La12Cu11MnO36 (P-1) / hybrid DFT (HSE06) / formation energy: -2.07 eV per atom